Relaxed structures from a DFT study of Cd on Ga's site at the perfect basal screw dislocation in GaN (P63mc)

They can include metastable forms and reference structures, such as a clean host or a free molecule. Learned potentials proposed many of the starting structures, and made any amorphous part.

The defect in the dipole's cell (CdGa287N288, charge -1), relaxed in r2SCAN:
576
Lattice="16.6421 -15.5336 1.5917 16.5744 15.5336 -1.592 0 0 12.7345" pbc="T T T"
N 23.282 7.443 -0.684
Ga 10.364 8.082 -0.626
N 12.197 7.448 -0.475
Ga 21.438 8.087 -0.515
N 21.442 10.045 -0.495
Ga 12.215 10.666 -0.487
N 21.431 4.875 -0.407
Ga 12.221 5.497 -0.418
N 17.963 7.383 -0.411
Cd 15.901 8.096 -0.401
N 15.901 10.279 -0.402
Ga 17.748 10.713 -0.397
N 15.906 4.873 -0.314
Ga 17.769 5.495 -0.328
N 17.76 12.674 -0.321
Ga 15.896 13.248 -0.3
N 12.198 2.246 -0.186
Ga 21.4 2.927 -0.246
N 17.724 2.268 -0.137
Ga 15.892 2.926 -0.147
N 15.928 -0.326 0.137
Ga 17.755 0.327 0.112
N 21.446 -0.324 0.203
Ga 12.24 0.31 0.18
N 3.862 2.28 0.209
Ga 29.743 2.912 0.194
N 17.768 -2.908 0.324
Ga 15.929 -2.271 0.3
Ga 23.251 0.35 0.276
N 26 2.249 0.349
N 12.247 -2.922 0.391
Ga 21.461 -2.273 0.419
N 10.429 -0.33 0.38
Ga 10.414 -2.272 0.534
N 23.296 -2.894 0.629
Ga 7.61 2.904 0.563
N 7.608 4.853 0.612
Ga 26.051 5.491 0.63
N 10.407 -5.5 0.655
Ga 23.307 -4.849 0.656
N 27.008 -5.497 0.941
Ga 6.702 -4.85 0.939
Ga 24.208 8.085 0.887
N 6.695 -2.893 0.966
Ga 24.216 2.904 1.033
N 24.223 4.853 0.983
Ga 9.442 5.49 0.965
N 9.419 7.443 0.951
Ga 27.021 -2.269 1.062
N 20.551 7.462 1.114
Ga 13.116 8.079 1.148
N 13.132 10.037 1.114
Ga 20.508 10.679 1.116
N 28.851 -2.912 1.203
Ga 4.856 -2.27 1.175
N 27.034 -0.322 1.217
N 9.391 2.244 1.243
N 13.126 4.833 1.199
Ga 20.503 5.518 1.19
Ga 18.697 8.09 1.178
N 18.674 10.05 1.186
Ga 14.972 10.707 1.196
Ga 6.646 0.351 1.319
N 18.676 4.851 1.285
Ga 14.967 5.487 1.287
N 14.963 12.665 1.297
Ga 18.666 13.279 1.281
N 4.84 -0.316 1.39
Ga 28.844 0.324 1.412
N 20.473 2.267 1.387
Ga 13.13 2.901 1.397
Ga 18.648 2.914 1.437
N 14.861 7.377 1.377
N 32.536 -0.316 1.456
Ga 1.147 0.325 1.48
N 14.968 2.263 1.461
N 15.001 -13.261 1.724
N 18.686 -0.322 1.729
Ga 15.001 0.321 1.71
Ga 20.509 0.336 1.745
Ga 18.68 -12.612 1.753
N 13.176 -0.329 1.789
N 28.81 2.269 1.776
Ga 4.795 2.928 1.841
N 18.697 -10.66 1.912
Ga 15.015 -10.032 1.921
N 15.009 -2.914 1.907
Ga 18.691 -2.269 1.908
Ga 26.984 2.909 1.944
N 13.181 -10.673 1.987
Ga 20.533 -10.021 1.999
N 15.009 -8.082 1.993
Ga 18.693 -7.44 2.009
N 18.696 -5.49 2
Ga 15.009 -4.861 1.994
N 20.529 -2.904 2.012
Ga 13.171 -2.275 1.956
N 24.293 -0.312 2.019
Ga 9.447 0.318 1.962
N 6.59 2.243 2.027
N 20.53 -8.073 2.096
Ga 13.17 -7.449 2.062
N 13.173 -5.501 2.076
Ga 20.536 -4.855 2.073
N 9.472 -8.091 2.236
N 9.466 -2.908 2.168
Ga 24.247 -2.256 2.231
N 26.997 4.852 2.181
Ga 6.661 5.49 2.194
Ga 24.231 -7.448 2.302
N 24.237 -5.493 2.27
Ga 9.474 -4.858 2.26
N 7.639 -5.493 2.51
Ga 26.079 -4.856 2.518
Ga 7.643 -2.256 2.547
N 23.291 7.443 2.506
N 26.067 -2.904 2.611
N 10.379 4.847 2.6
Ga 23.275 5.49 2.587
Ga 10.344 8.085 2.565
N 12.159 7.449 2.73
Ga 21.455 8.095 2.68
N 21.446 10.05 2.693
Ga 12.208 10.667 2.695
N 3.931 -2.897 2.769
Ga 29.772 -2.261 2.825
N 7.689 -0.312 2.758
Ga 26.052 0.319 2.817
N 23.199 2.241 2.754
Ga 10.377 2.907 2.833
N 21.437 4.874 2.78
Ga 12.215 5.503 2.764
N 17.742 7.458 2.775
Ga 15.885 8.085 2.803
N 15.899 10.046 2.784
Ga 17.737 10.678 2.78
Ga 21.402 2.926 2.938
N 15.913 4.84 2.884
Ga 17.739 5.507 2.855
N 17.736 12.637 2.861
Ga 15.896 13.277 2.89
N 29.777 -0.31 2.99
Ga 3.904 0.343 3.032
N 12.201 2.254 3.002
Ga 15.895 2.906 3.042
N 2.081 -0.303 3.051
Ga 31.609 0.319 3.063
N 17.727 2.261 3.05
N 17.757 -13.257 3.322
Ga 15.925 -12.62 3.33
N 15.928 -0.324 3.321
Ga 17.757 0.322 3.297
N 21.445 -0.322 3.387
Ga 12.241 0.315 3.366
N 3.862 2.279 3.393
Ga 29.743 2.911 3.378
N 15.938 -10.668 3.499
Ga 17.773 -10.026 3.51
N 17.768 -2.907 3.508
Ga 15.929 -2.27 3.483
Ga 23.251 0.35 3.46
N 26.001 2.249 3.533
N 21.461 -10.655 3.592
Ga 12.254 -10.035 3.603
N 17.77 -8.076 3.593
Ga 15.931 -7.444 3.585
N 15.933 -5.495 3.588
Ga 17.771 -4.855 3.583
N 12.247 -2.921 3.574
Ga 21.46 -2.272 3.603
N 10.43 -0.327 3.563
N 12.244 -8.085 3.661
Ga 21.461 -7.442 3.702
N 21.466 -5.49 3.681
Ga 12.246 -4.867 3.674
Ga 10.415 -2.27 3.718
Ga 7.609 2.904 3.747
Ga 10.403 -7.452 3.814
N 10.407 -5.5 3.839
Ga 23.306 -4.848 3.839
N 23.296 -2.893 3.813
N 7.606 4.852 3.796
Ga 26.054 5.49 3.814
N 23.295 -8.09 3.873
N 27.002 -5.495 4.126
Ga 6.706 -4.846 4.124
Ga 9.439 5.491 4.149
N 9.408 7.443 4.142
Ga 24.214 8.086 4.074
N 6.697 -2.891 4.151
Ga 27.018 -2.269 4.246
Ga 24.217 2.904 4.217
N 24.226 4.852 4.168
N 20.509 7.463 4.277
Ga 13.133 8.079 4.306
N 13.135 10.035 4.293
Ga 20.506 10.68 4.297
N 28.847 -2.915 4.389
Ga 4.858 -2.27 4.36
N 27.034 -0.322 4.401
N 9.39 2.246 4.427
N 13.146 4.857 4.381
Ga 14.985 5.506 4.449
Ga 20.502 5.514 4.37
N 14.972 7.452 4.406
Ga 18.663 8.094 4.357
N 18.668 10.048 4.369
Ga 14.976 10.676 4.373
Ga 6.647 0.351 4.503
N 18.668 4.87 4.458
N 14.973 12.63 4.464
Ga 18.658 13.268 4.46
N 4.841 -0.317 4.575
N 32.538 -0.305 4.644
Ga 28.846 0.32 4.597
N 14.966 2.261 4.647
N 20.469 2.272 4.571
Ga 13.136 2.913 4.58
Ga 18.645 2.922 4.617
Ga 1.15 0.333 4.666
N 15.001 -13.261 4.908
Ga 18.679 -12.612 4.935
N 18.686 -0.321 4.915
Ga 15 0.319 4.896
Ga 20.508 0.339 4.929
N 13.175 -0.329 4.973
N 28.811 2.265 4.961
Ga 4.794 2.927 5.025
N 18.696 -10.661 5.095
Ga 15.016 -10.032 5.104
N 15.009 -2.914 5.091
Ga 13.171 -2.274 5.14
Ga 18.691 -2.269 5.092
Ga 9.447 0.32 5.146
Ga 26.985 2.907 5.128
N 13.181 -10.674 5.171
Ga 20.533 -10.021 5.183
N 15.01 -8.082 5.177
Ga 13.171 -7.449 5.245
Ga 18.692 -7.44 5.192
N 18.695 -5.491 5.183
Ga 15.01 -4.861 5.178
N 20.528 -2.904 5.195
N 24.292 -0.312 5.203
N 6.589 2.242 5.21
N 20.529 -8.073 5.279
N 13.173 -5.501 5.26
Ga 20.536 -4.855 5.256
N 9.476 -8.091 5.422
Ga 9.476 -4.857 5.444
N 9.467 -2.907 5.352
Ga 24.245 -2.256 5.415
N 26.999 4.85 5.365
Ga 6.659 5.489 5.377
Ga 24.223 -7.448 5.488
N 24.234 -5.492 5.454
N 7.641 -5.492 5.694
Ga 26.075 -4.855 5.704
Ga 7.644 -2.255 5.731
N 23.276 7.444 5.682
Ga 10.359 8.082 5.739
N 26.065 -2.904 5.796
N 10.385 4.85 5.781
Ga 23.273 5.49 5.769
N 7.69 -0.312 5.942
N 23.198 2.242 5.937
Ga 12.221 5.502 5.949
N 12.195 7.45 5.891
Ga 21.435 8.093 5.852
N 21.441 10.047 5.873
Ga 12.21 10.665 5.879
N 3.925 -2.898 5.951
Ga 29.777 -2.273 6.005
Ga 26.051 0.319 6.001
Ga 10.379 2.908 6.016
N 21.434 4.876 5.96
Ga 17.74 5.51 6.042
N 17.745 7.46 5.959
Ga 15.9 8.095 5.967
N 15.903 10.049 5.965
Ga 17.74 10.681 5.97
N 17.736 12.635 6.045
Ga 21.401 2.927 6.122
N 15.907 4.858 6.054
Ga 15.895 13.266 6.068
N 2.079 -0.312 6.231
N 29.782 -0.32 6.173
Ga 3.903 0.34 6.215
Ga 31.607 0.324 6.25
N 12.203 2.26 6.182
N 17.724 2.269 6.231
Ga 15.891 2.914 6.222
N 17.758 -13.253 6.507
Ga 15.925 -12.619 6.514
N 15.929 -0.325 6.504
Ga 12.242 0.318 6.549
Ga 17.756 0.327 6.48
N 21.445 -0.321 6.57
Ga 23.25 0.351 6.643
N 3.86 2.276 6.577
Ga 29.742 2.913 6.562
N 15.938 -10.668 6.683
Ga 17.773 -10.027 6.693
N 17.768 -2.908 6.691
Ga 15.93 -2.271 6.667
N 10.431 -0.326 6.747
N 26 2.248 6.717
N 21.459 -10.657 6.776
Ga 12.255 -10.035 6.786
N 12.246 -8.085 6.845
N 17.77 -8.077 6.777
Ga 15.931 -7.445 6.769
N 15.933 -5.496 6.771
Ga 17.771 -4.856 6.766
N 12.248 -2.922 6.758
Ga 21.459 -2.271 6.787
Ga 21.458 -7.442 6.886
N 21.464 -5.49 6.865
Ga 12.247 -4.867 6.857
Ga 10.416 -2.269 6.901
Ga 7.61 2.903 6.93
Ga 10.407 -7.451 6.998
N 10.409 -5.5 7.022
Ga 23.304 -4.847 7.023
N 23.294 -2.893 6.996
N 7.608 4.852 6.978
Ga 26.053 5.489 6.996
N 23.288 -8.091 7.057
Ga 24.21 8.086 7.25
N 27.006 -5.498 7.307
Ga 6.703 -4.847 7.306
N 6.694 -2.892 7.333
N 24.226 4.852 7.349
Ga 9.441 5.49 7.331
N 9.412 7.442 7.312
Ga 27.02 -2.269 7.428
Ga 24.217 2.903 7.4
Ga 4.855 -2.27 7.543
N 14.971 7.453 7.527
N 20.509 7.463 7.456
Ga 13.131 8.081 7.489
Ga 18.663 8.094 7.547
N 13.135 10.036 7.477
Ga 20.505 10.68 7.481
N 28.85 -2.917 7.57
N 27.036 -0.323 7.584
N 9.391 2.245 7.609
N 13.146 4.858 7.567
N 18.668 4.87 7.637
Ga 14.985 5.508 7.633
Ga 20.502 5.514 7.554
N 18.667 10.049 7.554
Ga 14.976 10.676 7.559
N 14.973 12.631 7.642
Ga 18.659 13.268 7.646
Ga 6.646 0.351 7.686
N 4.84 -0.317 7.758
N 32.536 -0.313 7.823
Ga 1.149 0.329 7.848
Ga 28.847 0.317 7.78
N 14.965 2.259 7.825
N 20.469 2.271 7.753
Ga 13.136 2.913 7.766
Ga 18.644 2.922 7.801
N 15.001 -13.259 8.092
Ga 18.68 -12.611 8.12
N 18.686 -0.324 8.095
Ga 14.999 0.317 8.078
Ga 20.508 0.338 8.113
N 28.811 2.264 8.144
N 13.176 -0.331 8.155
Ga 4.795 2.926 8.208
N 18.696 -10.66 8.28
Ga 15.016 -10.032 8.288
N 15.009 -2.914 8.274
Ga 13.171 -2.276 8.323
Ga 18.691 -2.27 8.275
Ga 9.447 0.319 8.329
Ga 26.985 2.907 8.311
N 13.181 -10.673 8.355
Ga 20.533 -10.021 8.367
N 15.01 -8.082 8.361
Ga 13.171 -7.449 8.43
Ga 18.692 -7.44 8.377
N 13.173 -5.501 8.444
N 18.695 -5.49 8.367
Ga 15.01 -4.861 8.362
Ga 20.536 -4.856 8.44
N 20.528 -2.905 8.379
N 24.293 -0.312 8.386
N 6.59 2.242 8.394
N 20.529 -8.073 8.464
N 9.466 -2.907 8.534
N 26.998 4.851 8.548
N 9.473 -8.092 8.601
N 24.235 -5.492 8.636
Ga 9.475 -4.857 8.626
Ga 24.245 -2.256 8.598
Ga 6.662 5.49 8.56
Ga 24.226 -7.448 8.666
N 7.64 -5.492 8.875
Ga 26.076 -4.855 8.885
Ga 7.643 -2.255 8.914
N 23.286 7.443 8.859
Ga 10.345 8.085 8.915
N 26.066 -2.904 8.977
N 10.381 4.847 8.963
Ga 23.274 5.489 8.951
Ga 21.45 8.094 9.027
N 3.925 -2.898 9.134
N 7.69 -0.312 9.124
N 23.198 2.24 9.12
N 21.437 4.873 9.14
Ga 12.216 5.503 9.134
N 12.162 7.45 9.051
N 17.741 7.458 9.142
Ga 15.884 8.086 9.131
N 15.898 10.046 9.146
N 21.445 10.049 9.052
Ga 12.206 10.668 9.063
Ga 29.777 -2.272 9.189
Ga 26.051 0.319 9.184
Ga 10.378 2.906 9.199
N 15.914 4.838 9.224
Ga 17.739 5.507 9.228
Ga 17.736 10.678 9.16
N 17.735 12.638 9.229
Ga 15.896 13.28 9.246
Ga 21.402 2.926 9.305
N 2.08 -0.312 9.413
N 29.782 -0.319 9.356
Ga 3.903 0.34 9.399
Ga 31.607 0.327 9.431
N 12.2 2.251 9.361
N 17.725 2.257 9.41
Ga 15.895 2.905 9.401
N 17.757 -13.256 9.689
Ga 15.926 -12.617 9.698
N 15.927 -0.326 9.688
Ga 12.241 0.312 9.731
Ga 17.756 0.32 9.662
Ga 29.742 2.914 9.745
N 21.446 -0.324 9.753
Ga 23.251 0.35 9.827
N 3.86 2.277 9.76
N 15.938 -10.667 9.867
Ga 17.773 -10.025 9.877
N 12.247 -2.923 9.941
N 17.768 -2.907 9.875
Ga 15.929 -2.271 9.851
N 10.43 -0.328 9.93
N 26 2.249 9.9
N 21.461 -10.656 9.959
Ga 12.253 -10.034 9.97
N 12.243 -8.084 10.028
N 17.77 -8.076 9.962
Ga 15.931 -7.444 9.953
N 15.933 -5.495 9.955
N 21.466 -5.49 10.048
Ga 12.245 -4.868 10.041
Ga 17.771 -4.856 9.95
Ga 21.461 -2.273 9.97
Ga 21.462 -7.442 10.07
Ga 10.414 -2.271 10.085
Ga 7.61 2.904 10.114
N 23.295 -8.09 10.24
Ga 10.402 -7.452 10.181
N 10.407 -5.5 10.205
Ga 23.306 -4.849 10.207
N 23.296 -2.894 10.18
N 7.609 4.853 10.162
Ga 26.052 5.49 10.18
Ga 24.207 8.084 10.436
N 27.002 -5.495 10.489
Ga 6.705 -4.847 10.489
N 6.696 -2.891 10.515
N 24.224 4.852 10.534
Ga 9.443 5.491 10.515
N 9.42 7.443 10.502
Ga 27.017 -2.268 10.611
Ga 24.216 2.904 10.584
N 14.86 7.374 10.555
N 20.545 7.46 10.621
Ga 13.111 8.081 10.65
Ga 4.858 -2.269 10.725
N 13.128 4.833 10.748
Ga 20.501 5.515 10.733
Ga 18.695 8.089 10.724
N 13.131 10.041 10.656
N 18.673 10.05 10.735
Ga 14.97 10.709 10.736
Ga 20.507 10.68 10.663
N 28.846 -2.913 10.751
N 27.034 -0.321 10.767
N 9.391 2.244 10.793
N 18.676 4.844 10.806
Ga 14.967 5.492 10.792
N 14.959 12.67 10.807
Ga 18.665 13.281 10.825
N 4.841 -0.316 10.94
Ga 6.647 0.351 10.869
N 20.473 2.265 10.937
Ga 13.13 2.901 10.948
N 32.54 -0.301 11.002
Ga 1.15 0.336 11.029
Ga 28.846 0.322 10.962
N 14.967 2.263 11.012
Ga 18.647 2.91 10.978
N 15 -13.257 11.274
Ga 18.68 -12.609 11.302
N 13.177 -0.331 11.338
N 18.686 -0.322 11.281
Ga 15.001 0.321 11.263
Ga 20.51 0.335 11.297
N 28.81 2.268 11.326
Ga 4.795 2.928 11.391
N 13.181 -10.672 11.538
N 18.697 -10.659 11.462
Ga 15.015 -10.031 11.472
Ga 20.534 -10.02 11.55
N 15.009 -8.081 11.544
Ga 15.009 -4.862 11.545
N 15.009 -2.915 11.458
Ga 13.172 -2.276 11.506
Ga 18.691 -2.269 11.46
Ga 9.447 0.319 11.513
Ga 26.984 2.909 11.494
N 20.531 -8.072 11.647
Ga 13.169 -7.449 11.613
Ga 18.693 -7.44 11.56
N 13.172 -5.501 11.627
N 18.696 -5.49 11.551
Ga 20.536 -4.856 11.624
N 20.529 -2.905 11.562
N 24.293 -0.312 11.57
N 6.59 2.243 11.577
N 9.466 -2.909 11.718
N 26.997 4.852 11.732
Ga 6.662 5.49 11.744
N 9.471 -8.091 11.786
N 24.237 -5.493 11.821
Ga 9.474 -4.858 11.81
Ga 24.247 -2.256 11.782
Ga 24.231 -7.449 11.854
N 7.638 -5.493 12.059
Ga 26.079 -4.857 12.071
Ga 7.642 -2.256 12.098
N 10.381 4.848 12.148
Ga 23.27 5.49 12.136
N 26.067 -2.904 12.162
N 3.929 -2.896 12.315
N 7.689 -0.312 12.308
N 23.198 2.242 12.304
Ga 29.77 -2.259 12.369
Ga 26.052 0.319 12.368
Ga 10.378 2.907 12.383
N 29.776 -0.308 12.54
N 2.083 -0.3 12.592
Ga 3.905 0.344 12.582
Ga 31.608 0.319 12.618
N 17.758 -13.251 12.872
Ga 15.924 -12.618 12.882
N 15.938 -10.667 13.05
N 21.461 -10.655 13.143
Ga 17.773 -10.026 13.061
N 17.77 -8.076 13.145
Ga 15.931 -7.445 13.136
N 15.933 -5.496 13.139
Ga 17.771 -4.856 13.134
Ga 12.253 -10.034 13.154
N 12.243 -8.084 13.212
N 21.466 -5.49 13.232
Ga 12.245 -4.867 13.225
Ga 21.462 -7.442 13.253
N 23.295 -8.09 13.424
Ga 10.402 -7.452 13.365
